Calculated properties

We ran PBEsol on the band of the O-H stretch of OH bonded to Ga (2 modes per cell) at the reacting site before the step Ga-O-H* + HfCl4 → Ga-O-HfCl3* + HCl (earlier: GaMe3 binds at O-H and loses Me as CH4, then H2O replaces the grafted group's Me with OH, releasing CH4 (twice)) on α-cristobalite SiO2(101) with 4.9 single silanols per nm² (1.6 nm² cell) (remark: such values missed their lab check in r2SCAN+rVV10; another conformer than in r2SCAN+rVV10) and found that its mean harmonic wavenumber weighted by IR intensity is 3720 cm^-1. When Sn on Ge's site next to interstitial F in zinc-blende SiGe (F-43m) (an ordered alloy, charge -1, C3v symmetry, local vibrational mode: the 3rd highest of 3, 2-fold degenerate, in a phonon gap) is calculated with RPBE at r2SCAN's lattice (remark: its lab check passed, but had no case like this; may depend on the cell's size and k-points), the harmonic wavenumber is 252 cm^-1. When an aluminum-for-zinc substitution neighboring a zinc vacancy defect (Al<sub>Zn</sub>–Vac<sub>Zn</sub>) in cubic zinc monoselenide (charge -1, Cs symmetry, local vibrational mode: the highest of 3, mainly a stretch of Se-Al) is calculated with RPBE at r2SCAN's lattice, the vibrational wavenumber in the harmonic approximation using a cell with 64 sites and a single k point is 380 cm^-1. When the band of the rock of CH3 bonded to N (the 3rd highest in wavenumber of 3 such; one mode per cell) at the reacting site before the step NMe2* + H* → HNMe2 (earlier: HNMe2 dissociates at a bond to H) on bare Ir(111) (1.0 nm² cell) is calculated with rev-vdW-DF2 (remark: such values missed their lab check in r2SCAN+rVV10), the harmonic wavenumber is 1043 cm^-1. When the band of the Ge-N stretch of NH2 bonded to Ge (mixed with the wag of NH2 bonded to Ge; one mode per cell) at the reacting site after the step NH3(g) → NH2* + H* (at neighbouring atoms of two dimers in one row (bare Ge and bare Ge)) on clean, 2×1-reconstructed (001) face of silicon (2.4 nm² cell) is calculated with rev-vdW-DF2 (remark: the product may have lower forms), the harmonic wavenumber is 546 cm^-1. When a nitrogen-for-phosphorus substitution neighboring a silicon-for-gallium substitution (N<sub>P</sub>–Si<sub>Ga</sub>) in zinc-blende gallium monophosphide (charge -1, Cs symmetry, local vibrational mode: the highest of 8, shared by the defect's N and Si) is calculated with RPBE at r2SCAN's lattice, the vibrational wavenumber in the harmonic approximation using a cell with 64 sites and a single k point is 791 cm^-1. When N on O's site in MgO (Fm-3m) (charge +4, Cs symmetry, local vibrational mode: the 3rd highest of 4, mainly a stretch of Mg-N) is calculated with PBEsol at r2SCAN's lattice (remark: its lab check passed, but had no case like this; may lie within the host's longitudinal optical band), the harmonic wavenumber is 719 cm^-1. We ran r2SCAN on a beryllium-for-gallium substitution neighboring a phosphorus-for-nitrogen substitution (Be<sub>Ga</sub>–P<sub>N</sub>) in α-gallium mononitride (charge +1, C1 symmetry, local vibrational mode: the 7th highest of 8, in a phonon gap) (remark: its lab check passed, but had no case like this) and found that its harmonic wavenumber is 422 cm^-1.